Simulation summary

formula; space group; case; functional; remark; result
Si adatom on fcc Rh(111), one per surface cell; -; surface cell area 100 Å²; r2SCAN + Boltzmann transport; this method missed its lab check; "diffuseness 1 - p of electron scattering (share of drift momentum lost, 0 if specular) 0.754; added resistivity times thickness per surface of a thick film 3.91 μΩ cm nm; diffuse-scattering cross-section per defect 12.0 Å²; rise in resistivity times thickness over the clean surface's, scaled to one defect per nm² 0.62 μΩ cm nm"
amorphous Al₂O₃ with 7.2 OH/nm²; -; reaction O-H* + GaMe3 → O-GaMe2* + CH4 (GaMe3 = trimethylgallium), 1.11 nm² of surface per supercell; HSE06-D3(BJ)//r2SCAN+rVV10; "not checked against measurements; one patch of a glass that a learned potential made; the slab has a lower form"; "reaction energy (from the separated reactants to the adsorbed products) -2.53 eV; reaction energy (from the separated reactants to the separated products) -2.31 eV; desorption energy of the gaseous product 0.23 eV"
amorphous mixed oxide of indium, gallium and zinc in the atomic proportions 1:3:6; -; "O atom (bonded to 4 Zn; 3.33 Å from the defect) at interstitial H (charge +1; as a hydroxyl; nearest metals Zn at 2.4 Å, Zn at 2.5 Å, Zn at 2.5 Å, Zn at 2.6 Å and Ga at 2.8 Å)"; HSE06 on r2SCAN geometries; "such values missed their lab check; a learned potential made the glass"; quadrupole coupling C_Q of ¹⁷O 1.74 MHz
the gas-phase reaction TiEtCl3 → TiCl3 + Et; -; -; a collision-limit estimate on r2SCAN-D4//PBE0-D3(BJ); not checked against measurements; "log10 of an upper bound on the high-pressure rate constant in s⁻¹ (200 °C) -4.2; log10 of an upper bound on the high-pressure rate constant in s⁻¹ (300 °C) -0.1; log10 of an upper bound on the high-pressure rate constant in s⁻¹ (400 °C) 2.7"
quartz (SiO₂); #154; Na interstitial, charge 0, spin 1/2, about C1 symmetry, nucleus: O with 2 Si at 1.60 to 1.61 Å, 3.73 Å from the atom with the most spin; PBEsol on HSE06 geometries; this charge is never the stable one; "isotropic ¹⁷O hyperfine coupling a -14.1 MHz; axial ¹⁷O hyperfine coupling b (A∥ = a + 2b) -0.83 MHz; quadrupole coupling eQVzz/h of ¹⁷O -5.25 MHz; net spin on the atom (in its Voronoi cell) 0.028 electrons"
Cu-doped Σ9 (114)[11̄0] symmetric tilt grain boundary in bcc Mo; -; 0.84 nm² per solute atom; r²SCAN; this method missed its lab check; segregation energy from a substitutional site in bulk Mo (negative if bound) (most stable site) -1.08 eV
surface reaction Ti(CH₃CH(CH₂)CH₃)F₃(ads) → Ti(CH₃C(CH₂)CH₃)F₃(ads) + H(ads) on Al-terminated Al₃Ti(110); -; -; rev-vdW-DF2; "this method missed its lab check; the barrier may be too low, as DFT didn't follow the whole path"; activation barrier from the adsorbed reactant 0.54 eV
tungsten silicide (WSi₂); #139; free-standing (110) slab, 1.82 nm thick,, 8 ML thick; r²SCAN; -; density of states at the Fermi level 0.385 states/(eV atom)
porous OSG (SiCOH) network of composition Si₂₇C₁₈O₄₅H₅₄ with three Si atoms for every two methyl groups; -; one H2 molecule, saddle-point configuration at the limiting constriction of one cell, centered 2.77 Å from the nearest atom of the unperturbed glass matrix, minimum contact distance 2.72 Å (H to H); r2SCAN+rVV10; "the glass is a bond-switching model; the top is approximate, as no saddle converged"; "Bader charge of the molecule 0.00 e; bond length in the molecule 0.744 Å; largest displacement of an atom of the glass 0.08 Å; strain energy of the glass 0.00 eV"
transformation of HF plus Si(OH)₃(NHSiH₃) into SiH₃(NH₂) plus SiF(OH)₃ under aqueous conditions; -; in pure water, 1 M undissociated molecules, continuum solvation only; ωB97M-V/C-PCM//B3LYP-D4; checked against only a few measurements; Gibbs energy of reaction at 25 °C -73.3 kJ/mol
gaseous c-C4HF7; -; name: heptafluorocyclobutane; ωB97X-D3(BJ); -; "shortest C-F bond length 1.341 Å; longest C-F bond length 1.352 Å; shortest C-C bond length 1.550 Å; longest C-C bond length 1.565 Å; C-H bond length 1.094 Å"
gas-phase dissociative ionization e⁻ + OtBu → tBu⁺ + O + 2 e⁻; -; parent molecule: tert-butoxyl radical; ωB97M-V//ωB97X-D3(BJ); not checked against measurements; thermochemical threshold energy at 0 K 10.59 eV
hydrogenated amorphous silicon carbonitride (SiCN:H) with 39% H (modelled as Si36N22C28H54); -; reaction Si-CH3 + HF → Si-F + CH4 of one molecule with one Si-CH3 bond, at one 1.86 Å bond picked as typical, with the attacked Si bonded to 3 N and 1 C, and the leaving C to 3 H and 1 Si at angles of 109°, 112° and 113° to the bond; r2SCAN on r2SCAN+rVV10 geometries; "the same calculation in r2SCAN+rVV10 missed its lab check on reaction energies; the glass is a bond-switching model"; reaction energy (from the free gas and the empty glass, with the by-product removed to the gas, negative if favourable) -1.80 eV
gas-phase dissociation GaCl(NMe3) → GaCl + NMe3; -; -; CCSD(T)//ωB97X-D3(BJ); not checked against measurements; bond dissociation energy at 0 K 0.60 eV
gas-phase oxidative-addition intermediate (reactants Pt(CH₃)₂ + N₂H₄, product Pt(CH₃)₂(NH₂)₂); -; in the singlet state, with the new bonds and those yet to be cleaved; PW6B95-D3(BJ)//ωB97X-D3(BJ); not checked against measurements; enthalpy at 298 K relative to the separated reactants -65.9 kJ/mol
chlorine-on-oxygen substitutional defect in amorphous indium-gallium-zinc oxide (In:Ga:Zn molar ratio of 10:1:1); -; charge +1, as a chloride ion, with Cl bonded to In at 2.45 Å, In at 2.78 Å; r²SCAN; a learned potential made the glass; "highest harmonic wavenumber of the defect's atoms, with the host held 279 cm-1; Bader charge of that Cl -0.66 e"
gas-phase reaction Ge(OMe)2 → GeH(OMe) + HCHO; -; -; CCSD(T)//PBE0-D3(BJ); "not checked against measurements; the saddle lies below the separated products"; activation enthalpy at 298 K (one step) 169.9 kJ/mol
dissociative electron attachment to gas-phase LaOF yielding F⁻ and LaO; -; -; r2SCAN-D4//ωB97X-D3(BJ); not checked against measurements; thermochemical threshold energy at 0 K 2.91 eV
clean Cu(111) surface; -; C atom (bonded to 2 H and 2 C) of intact adsorbed EtCOOH, coverage 1.14 × 10¹⁴ cm⁻²; PBEsol ΔSCF on r2SCAN+rVV10 geometries; "not checked against measurements; the hole is probably overscreened in this small cell; a charge-transfer final state, so the main line may lie higher"; core-level C 1s binding-energy shift (relative to C bonded to 2 H and 2 C in gaseous EtCOOH, after adding the adsorbate-free surface's work function) -0.40 eV
the product complex of the gas-phase protolysis Ir(MeCp)(cod) + HI → Ir(cod)I + MeCpH; -; "singlet; MeCpH: 1-methylcyclopentadiene, cod: 1,5-cyclooctadiene"; ωB97X-D3(BJ); -; "Ir-C distance (bond that the reaction breaks) 2.16 Å; Ir-C Mayer bond order (bond that the reaction breaks) 2.21; H-I distance (bond that the reaction breaks) 2.76 Å; H-I Mayer bond order (bond that the reaction breaks) 0.00; Ir-I distance (bond that the reaction forms) 2.70 Å; Ir-I Mayer bond order (bond that the reaction forms) 0.76"
InGaZnO4; P2/m; Si on Ga's site next to Zn on Ga's site, with its cations ordered, in its lowest form at each charge; HSE; not checked against measurements; "lowest principal value of the elastic dipole (positive if it expands the crystal) (charge 0) -2.7 eV; middle principal value of the elastic dipole (positive if it expands the crystal) (charge 0) -1.8 eV; highest principal value of the elastic dipole (positive if it expands the crystal) (charge 0) 3.4 eV"
S segregant at the Ta-terminated Ir(111)/WC-type TaN(0001) coincidence interface; -; solute coverage 1 atom per 1.02 nm², 16:13 coincidence cell, 13.9° rotation, TaN strained 2.7% and 2.7%; RPBE; "the same calculation in r2SCAN missed its lab check; an idealized interface, with no sites tried inside the TaN; the conductor would break within itself first"; Rice-Wang change in the work of separation per solute atom (negative if embrittling) (solute on the TaN fracture surface) -5.40 eV
gas-phase bond fission of SnHCl yielding SnCl + H; -; -; PBE0-D3(BJ)//ωB97X-D3(BJ); not checked against measurements; bond dissociation energy at 0 K 2.42 eV
gas-phase dissociative electron attachment e⁻ + Te(NMe2) → Te⁻ + NMe2; -; -; CCSD(T)//ωB97X-D3(BJ); not checked against measurements; thermochemical threshold energy at 0 K -0.02 eV